First-principles data

- the reaction MoO2(acac)2* → MoO(acac)2* + O* on Mo(110) precovered with 3.4 C2H5 per nm², 1.75 nm² cell, acac: acetylacetonate: harmonic transition-state theory on r2SCAN+rVV10//rev-vdW-DF2 (remark: the same calculation in rev-vdW-DF2 missed its lab check on clean surfaces' barriers; may be too fast, as any rise to the separated fragments isn't counted) log10 of the forward rate constant in s⁻¹ at 200 °C 4.9, log10 of the forward rate constant in s⁻¹ at 300 °C 6.3, log10 of the forward rate constant in s⁻¹ at 400 °C 7.3, log10 of the probability of reaction per impinging gas molecule at 300 °C, provided the layer does not block it 0.0
- polar o-ZrO2 with 6.25% of the cations replaced by Sc and 1.56% of the O sites left vacant as compensation, at zero stress, single quasirandom Zr30Sc2O63 supercell without domain walls, tensor axes: 1 long axis, 3 along P (P = 0 in fluorite): HSE (remark: not checked against measurements) C11 341 GPa, C22 394 GPa, C33 396 GPa, C23 130 GPa, C13 100 GPa, C12 133 GPa
- defective SrTiO3 in the perovskite structure with 2 H_int and 1 strontium vacancy per 8-formula-unit cell, Pm-symmetry configuration, lowest in energy of those found, stress σ = 0: r2SCAN+rVV10 (remark: not checked against measurements) mean distance between strontium and its coordinating neighbours 2.701 Å, shortest nearest-neighbour bond length at Sr sites 2.540 Å, effective coordination number of Sr 10.7, maximum displacement of strontium atoms from their ideal sites 0.21 Å, mean distance between titanium and its coordinating neighbours 1.939 Å, shortest nearest-neighbour bond length at Ti sites 1.843 Å
- aqueous conversion of [LaCl2(H2O)7]⁺ (capped square antiprismatic, singlet) to [LaCl2(H2O)5]⁺ (capped trigonal prismatic, singlet), balanced with H2O(l): LC-ωPBE-D3(BJ)/SMD//B3LYP-D4 with no outer waters (remark: not checked against measurements) standard Gibbs free energy change at 25 °C -3.1 kJ/mol
- wurtzite zinc oxide, O_{i} center, charge 0, atom: Zn with 4 O at 1.93 to 1.97 Å, 1.9 Å from the defect: r²SCAN Zn Bader charge q (ground state) 1.28 e, defect-induced change in the Bader charge on zinc 0.01 e
- the aqueous cleavage of the Ge-H bond of Ge(GeH3)2(SiH3)-H (a cluster model of SiGe) by HF2⁻, 3 further explicit waters, etchant at 1 mol/L, direct path with no adduct: r2SCAN-D4/SMD//B3LYP-D4 (remark: this method missed its lab check) complexation free energy at 25 °C (reactant complex minus separated reactants) 26.1 kJ/mol, ΔG(separated reactants → TS) at 25 °C for Ge–H rupture accompanied by Ge–F formation and H transfer 122.6 kJ/mol, relative free energy of the product complex (PC) at 25 °C, with the sum of the isolated reactants set to zero 28.2 kJ/mol
- structurally amorphous WC, structure obtained by quenching the liquid: r2SCAN on PBEsol geometries (remark: some light atoms bonded to each other; a learned potential made the glass) density of states at the Fermi level 0.36 states/(eV atom), energy above the P-6m2 crystal 0.652 eV/atom
- a single Ir adatom at an A step (with a square microfacet), with Ag in every second site of its edge, of Ir(111): transition-state theory on PBEsol with r2SCAN+rVV10's prefactor (remark: the same calculation in r2SCAN+rVV10 missed its lab check on barriers; the adatom is metastable, as it's lower once it enters or rearranges the surface; the added element's arrangement is assumed) per-path rate constant for hopping along the foot of the step at 25 °C 1.9e-10 s⁻¹, per-path rate constant for hopping along the foot of the step at 100 °C 5.5e-06 s⁻¹, per-path rate constant for hopping along the foot of the step at 250 °C 0.70 s⁻¹, per-path rate constant for hopping along the foot of the step at 400 °C 470 s⁻¹